DFT results

| compound | case | theory | remark | Ga 2p core-electron binding energy shift (ΔCEBE) relative to the pristine lattice [eV] | initial-state Ga 2p binding-energy shift with respect to the pristine crystal [eV] | core-hole screening component of the gallium 2p XPS chemical shift vs. the defect-free crystal [eV] |
|---|---|---|---|---|---|---|
| gallium nitride | (Zn_Ga–As_N) defect complex, charge -1, atom: Ga with 3 N at 1.94 to 1.95 Å and 1 As at 2.24 Å, 2.2 Å from the defect | r²SCAN ΔSCF | such values missed their lab check, which had only other elements | -0.59 | -0.33 | -0.26 |